DFT results

compound	symmetry	functional	result
Fe3RuSi4	Im-3m	r2SCAN	calculated electronic band gap 0.0 eV
K₂NiF₆ (potassium nickel fluoride)	Fm-3m	HSE06	average volume per atom 15 Å³/atom